First-principles data

| formula | symmetry | functional | result |
|---|---|---|---|
| Sm3Li4Ge4 | Immm, orthorhombic | r2SCAN | per cent change in a-axis length for a unit-cell volume change of 1 per cent 0.26; relative change in lattice constant b (%) for a volume expansion of 1% 0.44; relative change in cell parameter c (%) for a relative volume change of 1% 0.31 |
| CuTi5Sb3 | P63/mcm, hexagonal | r2SCAN | per cent change in a-axis length for a unit-cell volume change of 1 per cent 0.33; relative change in cell parameter c (%) for a relative volume change of 1% 0.34 |
| Be2SnGeAs4 | I-4 | r2SCAN | per cent change in a-axis length for a unit-cell volume change of 1 per cent 0.34; relative change in cell parameter c (%) for a relative volume change of 1% 0.33 |
| HgAg2SiSe2S2 | C2, monoclinic | r2SCAN | per cent change in a-axis length for a unit-cell volume change of 1 per cent 0.40; relative change in lattice constant b (%) for a volume expansion of 1% 0.37; relative change in cell parameter c (%) for a relative volume change of 1% 0.23 |
| strontium metaborate | Pbcn, orthorhombic | r2SCAN | per cent change in a-axis length for a unit-cell volume change of 1 per cent 0.04; relative change in lattice constant b (%) for a volume expansion of 1% 0.14; relative change in cell parameter c (%) for a relative volume change of 1% 0.83 |
| alpha-zirconium | P63/mmc, hexagonal | r2SCAN | per cent change in a-axis length for a unit-cell volume change of 1 per cent 0.35; relative change in cell parameter c (%) for a relative volume change of 1% 0.30 |
| Co6MgP4 | P-6m2, hexagonal | r2SCAN | per cent change in a-axis length for a unit-cell volume change of 1 per cent 0.33; relative change in cell parameter c (%) for a relative volume change of 1% 0.34 |
| In4CdP4S | R3m, rhombohedral | r2SCAN+rVV10 | per cent change in a-axis length for a unit-cell volume change of 1 per cent 0.33; relative change in cell parameter c (%) for a relative volume change of 1% 0.33 |
| Zr4GaN3 | P63/mmc, hexagonal | r2SCAN | per cent change in a-axis length for a unit-cell volume change of 1 per cent 0.31; relative change in cell parameter c (%) for a relative volume change of 1% 0.38 |
| Cu2MgSiSe4 | Pmn21 | r2SCAN | per cent change in a-axis length for a unit-cell volume change of 1 per cent 0.33; relative change in lattice constant b (%) for a volume expansion of 1% 0.37; relative change in cell parameter c (%) for a relative volume change of 1% 0.29 |
| Sn2SrAs2 | R-3m, rhombohedral | r2SCAN+rVV10 | per cent change in a-axis length for a unit-cell volume change of 1 per cent 0.24; relative change in cell parameter c (%) for a relative volume change of 1% 0.52 |
| lithium trisilicate | Pbcm, orthorhombic | r2SCAN | per cent change in a-axis length for a unit-cell volume change of 1 per cent 0.40; relative change in lattice constant b (%) for a volume expansion of 1% 0.38; relative change in cell parameter c (%) for a relative volume change of 1% 0.22 |
| WPt2 | Immm | r2SCAN | per cent change in a-axis length for a unit-cell volume change of 1 per cent 0.36; relative change in lattice constant b (%) for a volume expansion of 1% 0.30; relative change in cell parameter c (%) for a relative volume change of 1% 0.35 |
| RhZr2 | I4/mcm, tetragonal | r2SCAN | per cent change in a-axis length for a unit-cell volume change of 1 per cent 0.22; relative change in cell parameter c (%) for a relative volume change of 1% 0.55 |
| A-phase vanadium(IV) oxide | P4/ncc, tetragonal | r2SCAN+U | per cent change in a-axis length for a unit-cell volume change of 1 per cent 0.45; relative change in cell parameter c (%) for a relative volume change of 1% 0.11 |
| Al5Co6Mn | Cmmm, orthorhombic | r2SCAN | per cent change in a-axis length for a unit-cell volume change of 1 per cent 0.35; relative change in lattice constant b (%) for a volume expansion of 1% 0.35; relative change in cell parameter c (%) for a relative volume change of 1% 0.30 |